- Fe4Pt3Co [C2/m, No. 12]: r²SCAN electronic density of states near the Fermi level (within about 0.2 eV) 0.835 states/eV per atom, spin polarisation of the electronic states near the Fermi level -61.94 %, maximum atom-resolved spin moment 3.143 μB
- BiInBa6Sb [P-6, No. 174]: GGA-PBEsol electronic density of states near the Fermi level (within about 0.2 eV) 0.961 states/eV per atom
- MnAu4In3 [I4/mmm]: r²SCAN electronic density of states near the Fermi level (within about 0.2 eV) 0.322 states/eV per atom, spin polarisation of the electronic states near the Fermi level -17.18 %, maximum atom-resolved spin moment 4.130 μB
- Co4EuP3 [P4/mmm, No. 123]: PBEsol+SOC electronic density of states near the Fermi level (within about 0.2 eV) 0.675 states/eV per atom, maximum atom-resolved spin moment 6.416 μB, largest orbital moment magnitude on any atom 0.351 μB
- RhPdIn2 [P4/mmm], started as P4/mmm (form 2): LDA (VWN) electronic density of states near the Fermi level (within about 0.2 eV) 0.523 states/eV per atom, mean magnitude of the group velocity on the Fermi surface 4.957 10⁵ m/s
- Al2MoTi3 [P-3m1, No. 164], -1.5% uniaxial strain along [0001]: LDA (remark: doubtful: the average over energy may be far from the value at the Fermi level itself, and can even change the other way) electronic density of states near the Fermi level (within about 0.2 eV) 0.478 states/eV per atom
- VCo2Ge [Fm-3m]: GGA-PBEsol electronic density of states near the Fermi level (within about 0.2 eV) 1.183 states/eV per atom, mean magnitude of the group velocity on the Fermi surface 1.637 10⁵ m/s, spin polarisation of the electronic states near the Fermi level 23.82 %, G_Hill 64.21 GPa, Hill-averaged Young's modulus 175.8 GPa, elastic stiffness c11 251.3 GPa
- V2Nb7 [C2/m], at 2 GPa: r2SCAN+SOC electronic density of states near the Fermi level (within about 0.2 eV) 1.515 states/eV per atom
- Sm4SbSe3 [I4/mmm, No. 139], -3% biaxial strain in the (001) plane, other dimensions held: r²SCAN electronic density of states near the Fermi level (within about 0.2 eV) 1.701 states/eV per atom, spin polarisation of the electronic states near the Fermi level 97.14 %, maximum atom-resolved spin moment 5.669 μB, strain energy per atom 22.78 meV per atom, half-trace of the in-plane stress tensor (compression negative) -4.646 GPa
- Ta2Se3 [P21/m, No. 11], -1.5% biaxial strain in the (100) plane: MS-PBEl electronic density of states near the Fermi level (within about 0.2 eV) 0.377 states/eV per atom
- Mn4FeIr3 [I4/mmm]: r²SCAN electronic density of states near the Fermi level (within about 0.2 eV) 0.479 states/eV per atom, spin polarisation of the electronic states near the Fermi level 93.98 %, maximum atom-resolved spin moment 3.650 μB, orbital moment m_orb of the most strongly magnetic element 0.059 μB
- GaIn4Sb5 [R-3m, No. 166], at 3 GPa: GGA-PBEsol electronic density of states near the Fermi level (within about 0.2 eV) 0.542 states/eV per atom